Computed values

1. amorphous In-Ga-Zn oxide (In:Ga:Zn = 1:2:1), Ga atom (bonded to 4 O; to 5 O without the defect; 3.65 Å from the defect) at interstitial H (charge -1; as a hydroxyl; nearest metals Ga at 2.4 Å, In at 2.5 Å, Ga at 2.8 Å, Ga at 2.9 Å and In at 3.0 Å): LAK on r2SCAN geometries (remark: such values missed their lab check; a learned potential made the glass; it may ionize in a larger cell; metals trap two of the electrons, and in HSE06 such forms are almost never as stable as charge +1; includes a lasting rearrangement of the glass) ⁷¹Ga quadrupolar coupling constant C_Q -20.1 MHz
2. Al(CH3)2Cl(ads) → Al(CH3)Cl(ads) + CH3(ads) on RuAl(100) with Al termination: rev-vdW-DF2 (remark: this method puts whole depositions too far uphill) reaction energy for separately adsorbed reactants and products 0.43 eV
3. hexagonal GaN, complex formed by a vacant gallium site and gallium-site magnesium, charge -1, spin 3/2, about C1 symmetry, nucleus: N with 3 Ga at 1.93 Å, 3.51 Å from the atom with the most spin: DD-PBE0 on HSE06 geometries ¹⁴N isotropic hyperfine coupling constant 11.0 MHz, dipolar hyperfine coupling T of ¹⁴N (A∥ = A_iso + 2T) 11.7 MHz, ¹⁴N nuclear quadrupole coupling constant 3.56 MHz, N↑ − N↓ in the atom's Voronoi cell 0.764 electrons
4. adsorbate-free Ge(100) reconstructed p(2×2) with buckled dimers, reaction MoO2Cl* → MoO2* + Cl* (further dissociation; following MoO2Cl2 → MoO2Cl* + Cl*; the grafted Mo is bonded to three Ge of the surface), 1.28 nm² cell: transition-state theory on r2SCAN+rVV10 (remark: not checked against measurements; a lower path may exist) log10(k/s⁻¹) at 100 °C -4.8, log10(k/s⁻¹) at 200 °C -1.2, log10(k/s⁻¹) at 300 °C 1.1, log10(k/s⁻¹) at 400 °C 2.8
5. gaseous WClBr⁺, cation of: bromochlorotungsten: ωB97M-V//ωB97X-D3(BJ) spin multiplicity of the ground state 4
6. the gas-phase dissociative electron attachment e⁻ + Pt(CO)3(PH3) → Pt(CO)2(PH3)⁻ + CO: B2GP-PLYP-D3(BJ)//ωB97X-D3(BJ) (remark: not checked against measurements) thermochemical reaction threshold ΔE(0 K) 0.06 eV
7. aqueous conversion of [VO2(H2PO4)(OH)]⁻ (tetrahedral, singlet, ligand bound by 1 phosphoryl O, protonated at phosphoryl O ×2) to [VO2(HPO4)(H2O)]⁻ (trigonal bipyramidal, singlet, ligand bound by 2 phosphoryl O, protonated at phosphoryl O), balanced by liquid water; ligand, in any protonation state: phosphate: r2SCAN-D4/SMD//B3LYP-D4 with no outer waters (remark: not checked against measurements) standard free energy change ΔG° at 25 °C 12.3 kJ/mol
8. isolated Al adatom on an unsupported GaSe monolayer: r2SCAN+rVV10 with spin–orbit coupling (remark: such values missed their lab check) E(+2/+1) - E_VBM -0.75 eV, E_CBM - E(+2/+1) 3.32 eV, (+2/+1) transition level referenced to vacuum -6.81 eV, E(+1/-1) - E_VBM 1.91 eV, E_CBM - E(+1/-1) 0.66 eV, (+1/-1) transition level referenced to vacuum -4.15 eV
9. wurtzite AlN doped with 16.7% Sc on the cation sites, (0001) film at 0% biaxial strain, one quasi-random Al40Sc8N48 cell, uniform polarization reversal through the layered hexagonal structure: DFT (LDA) (remark: not checked against measurements) ΔEsw (switching barrier) 289.0 meV per formula unit, energy of the switched state relative to the initial state, with the dopant sites unchanged 0.9 meV per formula unit
10. amorphous InGaZnO_x (In/Ga/Zn molar ratio 5/1/3), O atom (bonded to 4 In at 2.10 to 2.23 Å), defect-free, quenched sample 1: LAK on r2SCAN geometries (remark: such values missed their lab check; a learned potential made the glass) C_Q (e²qQ/h) of ¹⁷O 2.38 MHz
11. Zr–Ta pair (neutral atoms, isolated), lowest electronic state found, head-on collision, by centre-of-mass energy: scalar-relativistic r2SCAN (remark: not checked against measurements) closest-approach distance at 300 eV 0.934 Å, closest-approach distance at 1000 eV 0.699 Å, closest-approach distance at 3000 eV 0.516 Å
12. As2Se3 (C2/m), selenium-site antimony, on the 4i site with 3 As neighbours at a mean 2.58 Å: r2SCAN+rVV10 with HSE06 band edges (remark: a charge may not be stable; this method missed its lab check) highest thermodynamically stable charge state 3 e
13. LaPd (Cmcm): DFT-r2SCAN (remark: not checked against measurements) PDOS_La-s(EF)/ΣPDOS(EF) 11 %, percentage La p character of the projected density of states at the Fermi level 2 %, La d contribution to the projected density of states at the Fermi level 64 %, lanthanum f character at the Fermi level (normalized to the summed PDOS) 6 %, PDOS_Pd-s(EF)/ΣPDOS(EF) 5 %, percentage Pd p character of the projected density of states at the Fermi level 4 %
14. the Σ11 (77-1)/(-5-57)[1-10] asymmetric tilt grain boundary in fcc Cu: DFT-r2SCAN (remark: a lower structure may exist; may depend on the cell's size) radius of the largest empty sphere, measured to the nearest atom center 2.05 Å
15. wurtzite Al0.75Sc0.25N doped with 50% Ga on the cation sites, stress-free, one quasi-random Ga24Sc12Al12N48 cell: r2SCAN+rVV10 a 3.248 Å, c lattice parameter 5.139 Å
16. H abstraction from adsorbed AlH2(N(CH3)2), giving AlH(N(CH3)2)* + H*, on Al/Ir-terminated IrAl(110): rev-vdW-DF2 (remark: this method missed its lab check; a bond is so stretched that an adsorbate may be little more than its pieces) forward barrier Ea,fwd, referenced to the adsorbed reactant 0.13 eV